{"formula": "TaMo3S6Se2", "sg": "P-6m2", "case": "As substituting for S (site 3 of 3), 1 in 18", "xc": "rVV10", "energy of substitution [eV]": 1.83}
{"formula": "Y8GaTe4S3", "sg": "R-3m", "case": "Se substituting for Te (site 1 of 2), 1 in 8", "xc": "HSE", "energy of substitution [eV]": -0.74}
{"formula": "Ta4WTe10", "sg": "Cm", "case": "Bi(Te) center (site 5 of 10), 1 out of 30", "xc": "rVV10", "energy of substitution [eV]": 1.39}
{"formula": "YScMn2CSi2", "sg": "Cm", "case": "Cu(Mn) center (site 1 of 2), 1 out of 8", "xc": "r²SCAN", "energy of substitution [eV]": 0.65}
{"formula": "Sc6In2O", "sg": "Fm-3m", "case": "Si(In) center, 1 out of 8", "xc": "HSE", "energy of substitution [eV]": 0.02}
{"formula": "4H-SnS2", "case": "As(Sn) center, 1 out of 8", "xc": "rVV10", "energy of substitution [eV]": 1.55}
{"formula": "KLaTi2O6", "sg": "C2/m", "case": "N substituting for O (4-fold site), 1 in 18", "xc": "r2SCAN+D3(BJ)-ATM", "energy of substitution [eV]": 5.23}
{"formula": "Ti2Ru3RhAl2", "sg": "Pmm2", "case": "Fe substituting for Ru (next to 2 Al, 2 Rh, 4 Ru and 6 Ti), 1 in 12", "xc": "HSE", "energy of substitution [eV]": 2.12}
{"formula": "AuAg7", "sg": "Fm-3m", "case": "Mg substituting for Ag (next to 12 Ag), 1 in 28", "xc": "mBEEF", "energy of substitution [eV]": -0.74}
{"formula": "Ti4SnTe8", "sg": "R-3m", "case": "Se(Te) center (4-fold site), 1 out of 16", "xc": "r²SCAN", "energy of substitution [eV]": -0.74}
{"formula": "wolframite-type GaTaO4", "sg": "P2/c", "case": "Ca substituting for Ga, 1 in 4", "xc": "r²SCAN", "energy of substitution [eV]": -0.04}
{"formula": "Ba2ScP2", "sg": "C2/c", "case": "Se substituting for P, 1 in 12", "xc": "r²SCAN", "energy of substitution [eV]": -0.54}